Q: What does r²SCAN give for the (113) Mg3B2N4 surface (No. 21) (remark: may be polar)?
A: The surface formation energy is 1.0 J m-2.